Q: What does GFN1-xTB (tight binding) give for Nb8Al [Fmmm]?
A: The minimum optical phonon frequency ω_min at the Γ point (imaginary modes negative) is 60.49 cm^-1.

Q: What does r2SCAN meta-GGA give for Mg4NiCu [I422]?
A: The minimum optical phonon frequency ω_min at the Γ point (imaginary modes negative) is 100.0 cm^-1.

Q: What does HSE06 hybrid DFT give for NiW3B4 [Cm]?
A: The minimum optical phonon frequency ω_min at the Γ point (imaginary modes negative) is 98.65 cm^-1.

Q: What does r2SCAN meta-GGA give for ZnTiGa2 [P4/mmm]?
A: The minimum optical phonon frequency ω_min at the Γ point (imaginary modes negative) is 152.4 cm^-1.

Task: estimate the r2SCAN meta-GGA result for Ti2Rh [I4/mmm] (-2% uniaxial strain along [001]).
Answer: minimum optical phonon frequency ω_min at the Γ point (imaginary modes negative) 176.5 cm^-1

Task: estimate the AM05 result for Heusler YPd2Sn (10 GPa).
Answer: minimum optical phonon frequency ω_min at the Γ point (imaginary modes negative) 91.71 cm^-1

Task: estimate the DFT (PBEsol) result for PbGe3 [Cmcm] (remark: metallic, and in good metals electrons carry most of the heat; the lattice part leaves out scattering by electrons, so may be too high).
Answer: minimum optical phonon frequency ω_min at the Γ point (imaginary modes negative) 29.87 cm^-1, orientation-averaged phonon thermal conductivity at 300 K 10.91 W/mK and Tr(κ_L)/3 at 300 K with zero isotopic mass variance 11.15 W/mK

Q: What does DFT (PBEsol) give for GaAlPN [Pmm2]?
A: The minimum optical phonon frequency ω_min at the Γ point (imaginary modes negative) is 150.8 cm^-1.

Q: What does DFT (PBEsol) give for dialuminum trisulfide [R-3]?
A: The minimum optical phonon frequency ω_min at the Γ point (imaginary modes negative) is 162.3 cm^-1, the average ε_∞ is 6.851, the static refractive index n(0) averaged over directions is 2.617 and the n_e − n_o is -0.042.

Task: estimate the DFT (PBEsol) result for ordered In0.625Al0.375P [Cm].
Answer: minimum optical phonon frequency ω_min at the Γ point (imaginary modes negative) 47.14 cm^-1

Task: estimate the rVV10 result for Sn2BiSbTe5 [R3m].
Answer: minimum optical phonon frequency ω_min at the Γ point (imaginary modes negative) 22.34 cm^-1

Q: What does DFT (PBEsol) give for ZrCu2Sn [Fm-3m]?
A: The minimum optical phonon frequency ω_min at the Γ point (imaginary modes negative) is 128.9 cm^-1.